Computed values

triclinic SnSi2Ge3 (P1), substitutional Al on the Sn site (Al_Sn) (site 2 of 2), on 1 of 4 sublattice sites; DFT (PBEsol); lattice parameter along the a axis 3.971 Å; b 7.067 Å; cell parameter along the c axis 10.70 Å; mean dopant-site bond length (CN = 4) 2.452 Å; relative variation of the volume per atom -1.848 %
monoclinic BiSb3Se2Te4 (Pm), nanosheet, layer number N = 1; PBEsol+D3 (remark: doubtful: it includes the strain energy of another functional's geometry); formation enthalpy -0.14 eV per atom
CdSb-type ZnSb, (001) facet, 12.3 Å thick film; DFT (PBE); ionization potential (IP) 4.49 eV
hexagonal Hg2La (P6/mmm), neutral B interstitial defect (B_i), 36-site supercell; DFT (PBEsol); max. displacement of host atoms 0.140 Å
I-WCu2S4, nanosheet, 2 layers thick; r2SCAN+D3(BJ); calculated Eg^dir 2.122 eV
tetragonal Ni5Pt4Fe2Mn (P4mm); DFT (PBEsol); DOS within ~0.4 eV of EF 0.905 states/eV per atom; spin polarization near the Fermi level -33.08 %; maximum local spin moment 3.434 μB
cubic AgCd7 (Fm-3m); DFT (PBEsol) (remark: doubtful); enthalpy of mixing ΔH_mix with respect to pure Fm-3m cadmium and Fm-3m silver -12.01 meV/atom
orthorhombic PtCoSi2 (Pmn21); DFT (PBE); DOS within ~0.4 eV of EF 0.248 states/eV per atom
wurtzite InN, (11-20) facet, 9.0 Å thick film; DFT (PBEsol); electron affinity 5.04 eV [expt.: InN (P63mc): electron affinity 5.8 eV]
V2O2ClBr (Pmm2), sheet, 2 layers; LDA+U; magnetic moment 0.67 μB/atom
AgP2 (P21/c), (001) surface, 7.1 Å film; DFT (PBEsol); E_surf 1.11 J/m2
monoclinic ZnMg3Hg2Cd2Se8 (Cm); DFT (PBEsol) (remark: doubtful: it includes the strain energy of another functional's geometry); formation enthalpy -0.71 eV per atom
tetragonal ZrHf3CN3 (I4mm); DFT (PBE); lattice parameter along the a axis 4.576 Å; cell parameter along the c axis 9.178 Å
tetragonal RuO2 (I41/amd); DFT (PBEsol); DOS within ~0.2 eV of EF 0.682 states/eV per atom
rhombohedral TiKSe2 (R3m), (11-20) facet, 5.6 Å thick film; DFT (PBE); magnetic moment 0.07 μB/atom
rhombohedral Ca2F3Cl (R3m), (11-20) facet, 7.8 Å thick film; DFT (PBE); ionization potential (IP) 6.64 eV